Task: estimate the r2SCAN result for the In$_{2}$TeSe$_{2}$(100) surface (I4$_{1}$md, tetragonal).
Answer: E$_{surf}$ 0.38 J/m^2